Simulation summary

monoclinic KPrPdO<sub>3</sub> (C2/m)
functional: r2SCAN meta-GGA
principal EFG component V<sub>zz</sub> at the K site: -0.92 ×10²¹ V/m²
(V<sub>xx</sub> − V<sub>yy</sub>)/V<sub>zz</sub> at the K site: 0.18
abs(C<sub>Q</sub>) for K: 1.34 MHz
max. NQR freq. (K): 0.676 MHz

cubic Li<sub>13</sub>P<sub>4</sub>N<sub>10</sub>Br<sub>3</sub> (Fm-3m)
functional: r2SCAN meta-GGA
G: 41.0 GPa
tensile modulus: 103 GPa
Poisson ratio: 0.25
crystal density: 2.88 g cm⁻³
bulk modulus (K): 69.0 GPa
universal anisotropy index (5G_V/G<sub>R</sub> + K<sub>V</sub>/K<sub>R</sub> − 6): 1.6

Ni9In2Sb (P4/mmm)
functional: r2SCAN meta-GGA
mean atoms-in-molecules (AIM) basin volume for Ni: 11.9 Å3
mean atoms-in-molecules (AIM) basin volume for In: 14.1 Å3
mean atoms-in-molecules (AIM) basin volume for Sb: 16.0 Å3

triclinic MnCrWO<sub>6</sub> (P-1)
functional: r2SCAN+U
maximum local spin magnetic moment μ<sub>spin</sub> within a sphere: 3.50 μB
energy change from the most favourable altermagnetic order to the most favourable competing order: -73 meV per magnetic atom

tetragonal V<sub>2</sub>MoPd<sub>9</sub> (P4/mmm)
functional: r2SCAN meta-GGA
number of electrons in occupied 3d states per V atom: 3.6
centroid of the occupied V 3d PDOS (E<sub>F</sub> = 0): -1.98 eV
number of electrons in occupied 4d states per Mo atom: 5.0
centroid of the occupied Mo 4d PDOS (E<sub>F</sub> = 0): -2.90 eV
number of electrons in occupied 4d states per Pd atom: 9.3
centroid of the occupied Pd 4d PDOS (E<sub>F</sub> = 0): -3.25 eV

C15H18NOP (P21)
functional: r2SCAN+rVV10
mean atoms-in-molecules (AIM) basin volume for C: 10.4 Å3
mean atoms-in-molecules (AIM) basin volume for H: 6.8 Å3
mean atoms-in-molecules (AIM) basin volume for P: 20.4 Å3
mean atoms-in-molecules (AIM) basin volume for O: 13.5 Å3
mean atoms-in-molecules (AIM) basin volume for N: 13.5 Å3

monoclinic Pt<sub>2</sub>VSe<sub>3</sub> (P2<sub>1</sub>/m)
functional: r2SCAN+rVV10
Bader partial charge averaged over Pt sites: -0.26 e
Bader partial charge averaged over V sites: 1.38 e
Bader partial charge averaged over Se sites: -0.29 e

rhombohedral K<sub>4</sub>BiPu<sub>3</sub>S<sub>8</sub> (R-3m)
functional: r2SCAN+rVV10
formation energy per atom: -1.7 eV atom⁻¹

orthorhombic ScMn<sub>2</sub>BC (Cmcm)
functional: r2SCAN meta-GGA
principal EFG component V<sub>zz</sub> at the Sc site: 2.44 ×10²¹ V/m²
(V<sub>xx</sub> − V<sub>yy</sub>)/V<sub>zz</sub> at the Sc site: 0.00
abs(C<sub>Q</sub>) for Sc: 13.0 MHz
max. NQR freq. (Sc): 2.78 MHz
principal EFG component V<sub>zz</sub> at the Mn site: 3.72 ×10²¹ V/m²
(V<sub>xx</sub> − V<sub>yy</sub>)/V<sub>zz</sub> at the Mn site: 0.46

monoclinic calcium titanosilicate (C2/c)
functional: r2SCAN meta-GGA
number of electrons in occupied 3d states per Ti atom: 1.9
barycentre of the filled part of the Ti 3d band referenced to the valence band edge E<sub>v</sub>: -3.04 eV
number of electrons in occupied 3p states per Si atom: 0.9
barycentre of the filled part of the Si 3p band referenced to the valence band edge E<sub>v</sub>: -4.00 eV
number of electrons in occupied 2p states per O atom: 5.1
barycentre of the filled part of the O 2p band referenced to the valence band edge E<sub>v</sub>: -2.25 eV

monoclinic Ba<sub>4</sub>LaRu<sub>3</sub>O<sub>12</sub> (C2/m)
functional: r2SCAN shifted to the HSE06 gap
computed E<sub>onset</sub> − E<sub>g</sub>: 0.11 eV
photon energy at which the direct absorption coefficient reaches 10 μm⁻¹: 2.13 eV
589 nm absorption coefficient due to k-conserving transitions: 9.3 per μm
ideal solar cell efficiency for a 0.5 μm thick absorber with direct absorption only: 27.1 %

Cs3PrHo2S6 (C2/m)
functional: r2SCAN+rVV10
formation energy per atom: -2.2 eV atom⁻¹